DFT results

Sr6MgAg2 (Immm) | r2SCAN | D(E$_{F}$): 0.85 per eV per atom